Simulation summary

compound & space group & system & method & remark & specific surface energy [J/m²] \\
\hline
WN2 & P6422 & (11-20) surface, 9.7 Å film & r2SCAN & - & 2.7 \\
orthorhombic Mg8Ag2In & Imm2, orthorhombic & (010) surface, 14.2 Å thick film & PBEsol & - & 0.8 \\
cubic MgRuRhSi & F-43m, cubic & (110) surface, 12.6 Å thick film & SevenNet-l3i5 (machine-learned potential) & - & 1.5 \\
tetragonal ZrMnGe2 & P4/nmm, tetragonal & (101) surface, 10.4 Å thick film & r2SCAN & doubtful: the cells may be in different spin or electronic states, so their differences needn't come from the stated change & 1.6 \\